PBE0-D3(BJ)//ωB97X-D3(BJ) gives the ionizing electron–HfCl2(NH2)2 collision in the gas phase that yields the HfCl2(NH2) cation, a neutral NH2 fragment and 2 free electrons (remark: not checked against measurements) a 0 K thermochemical limit for the reaction of 11.58 eV. B2GP-PLYP-D3(BJ)//ωB97X-D3(BJ) gives the gas-phase dissociative ionization e⁻ + Mn(MeCp)(CO) → Mn(CO)⁺ + MeCp + 2 e⁻ (remark: not checked against measurements; spin-contaminated) a 0 K thermochemical limit for the reaction of 9.41 eV. ωB97M-V//ωB97X-D3(BJ) predicts that the gas-phase dissociative electron attachment e⁻ + Ru(NMe2)3 → Ru(NMe2)2⁻ + NMe2 (remark: not checked against measurements; a ground state's spin is unsure) has a 0 K thermochemical limit for the reaction of 1.98 eV. PBE0-D3(BJ)//ωB97X-D3(BJ) predicts that the gas-phase ion-pair formation e⁻ + GeEt2Cl2 → GeEtCl2⁻ + C2H5⁺ + e⁻ (remark: not checked against measurements) has a 0 K thermochemical limit for the reaction of 8.53 eV. CCSD(T)//ωB97X-D3(BJ) gives the gas-phase dissociative ionization e⁻ + GeH(NH2) → Ge(NH2)⁺ + H + 2 e⁻ (remark: not checked against measurements) a 0 K thermochemical limit for the reaction of 9.79 eV. ωB97M-V//ωB97X-D3(BJ) predicts that the electron-induced cleavage of a free Mn(CO)5 molecule into neutral Mn(CO)4, the CO⁺ fragment ion and 2 outgoing electrons (remark: not checked against measurements; the double hybrid and the other functionals disagree; a ground state's spin is unsure) has a 0 K thermochemical limit for the reaction of 15.93 eV. PBE0-D3(BJ)//ωB97X-D3(BJ) predicts that the gas-phase dissociative electron attachment e⁻ + Ir(EtCp)(C2H4) → Ir(C2H4)⁻ + EtCp (remark: not checked against measurements; a ground state's spin is unsure) has a 0 K thermochemical limit for the reaction of 3.33 eV. ωB97M-V//ωB97X-D3(BJ) predicts that the gas-phase dissociative electron attachment e⁻ + BH(NH2)2 → BH(NH2)⁻ + NH2 (remark: not checked against measurements) has a 0 K thermochemical limit for the reaction of 5.69 eV.